First-principles data

Within r²SCAN+rVV10, the silicon ditelluride(1 0 0) surface (Ibam, No. 72) (Te-terminated, with Si beneath, from the bulk band edges) is found to have a VBM depth below vacuum of 5.15 eV.
Within r²SCAN with HSE06 band edges, P vacancy in In2O(PO4) (P-1) is found to have a FWHM at room temperature of the luminescence from hole capture by a centre of charge -3 of 0.48 eV.
Within HSE, the yttrium carbodiimide(01-12) surface (R-3c, No. 167) (N-terminated, with C beneath, from the bulk band edges) is found to have a VBM depth below vacuum of 7.09 eV.
Within r²SCAN+rVV10 with HSE06 band edges, a vacant sulfur site in Ag2CdSiSe3S (Cm, No. 8) (in the growth that favours it most) is found to have a formation energy in the +2 charge state with the Fermi level at the valence band maximum of 1.27 eV, a formation energy in the +1 charge state with the Fermi level at the valence band maximum of 1.89 eV, a formation energy in the 0 charge state with the Fermi level at the valence band maximum of 1.32 eV, a formation energy in the -1 charge state with the Fermi level at the valence band maximum of 2.58 eV and a formation energy in the -2 charge state with the Fermi level at the valence band maximum of 4.16 eV.
The (100) surface of Y6As3PSe2 (C2/m) (ending in Y2AsSe over Y2AsP) was studied in r²SCAN, where its outward displacement of the outermost Y atoms relative to the slab centre equals -0.12 Å, its outward displacement of the outermost Se atoms relative to the slab centre equals 0.10 Å and its outward displacement of the outermost As atoms relative to the slab centre equals 0.09 Å.
the LiEu4(CN2)3I3(10-10) surface (P63/mmc, No. 194) (Eu-terminated, with EuN4 beneath, from the bulk band edges) was studied in r²SCAN, where its EA equals 1.55 eV.
Within r²SCAN+rVV10 with HSE06 band edges, a vacant silicon site in BiSiTe3 (P-31m, No. 162) (remark: further charges may be stable) is found to have a 300 K emission peak width (FWHM) for capture of a CBM electron by the +2 charge state of 0.33 eV.
The (10-10) surface of K4P2O7 (P63/mmc) (ending in 2 K (out of K2P2O) over 2 O, P2O (out of K2P2O) and 4 O) was studied in r²SCAN, where its outward displacement of the outermost K atoms relative to the slab centre equals -0.33 Å.
Within r²SCAN, the Sr2Mg17(10-10) surface (P63/mmc, No. 194) (terminated by 2 Mg, with Sr2Mg2 beneath and, on the other side, terminated by 4 Mg, with SrMg6 beneath) is found to have an average surface energy of 0.76 J/m² and a directionally averaged mean tensile surface stress f of 0.3 N/m.
the gadolinium pyrosilicate(0 1 0) surface (P21/c, No. 14) (terminated by O (out of GdO), with half a layer of O, half a layer of O, Si, O, Gd (out of GdO) and GdSiO beneath, from the bulk band edges) was studied in HSE, where its EA equals 2.27 eV.
The (0001) surface of SiP2O7 (P63/m) (ending in half a plane of Si over 3 O, from the bulk band edges) was studied in HSE, where its VBM depth below vacuum equals 11.04 eV.
Ce on Sr's site in SrHfO3 (Pnma) was studied in r²SCAN with HSE06 band edges (remark: further charges may be stable), where its ε(2+/1+) − Ev equals 2.33 eV, its Ec − ε(2+/1+) equals 3.52 eV, its ε(1+/0) − Ev equals 5.35 eV and its Ec − ε(1+/0) equals 0.51 eV.
The (114) surface of Ca3Ag4Ge4 (Immm) (ending in Ag over Ge) was studied in r²SCAN, where its WF equals 3.80 eV.
Within r²SCAN+rVV10, the (01-12) surface of MnPSe3 (R-3) (ending in half a plane of Se over Mn, 2 Se and P) is found to have a mean of the two principal surface stresses (tension positive) of 0.3 N/m.
Within HSE, a carbon–yttrium defect pair (C_O–Y_Zr) in monoclinic zirconium oxide (remark: C_O–Y_Zr(+5) may not be converged; C_O(+6) may not be converged; the host may rearrange around Y_Zr(+1)) is found to have a binding energy (Fermi level at the host's own trapped hole's level, energy cost of separating the pair) of 0.98 eV.
Within r²SCAN with HSE06 band edges, nitrogen substituting for oxygen in calcite-type indium orthoborate (in the growth that favours it most) is found to have a formation energy with the Fermi level at midgap of 2.39 eV.